DFT results

| compound | symmetry | system | functional | theoretical energy gap [eV] | measured |
|---|---|---|---|---|---|
| zincblende cadmium telluride | F-43m, #216 | +1.2% [111] uniaxial strain | GLLB-SC | 1.28 | unstrained CdTe (zinc blende, F-43m): band gap = 1.5 eV |
| Cu2SeTe | - | sheet | HSE06 hybrid DFT | 0.00 | - |
| YInAlN3 | I4mm, #107 | 7.5 GPa | r2SCAN meta-GGA | 1.46 | - |
| cubic barium titanate | - | - | HSE06 hybrid DFT | 3.09 | band gap = 3.41 eV (thermal gap from high-temperature equilibrium conductivity (above 600 C), conductivity minimum vs PO2) |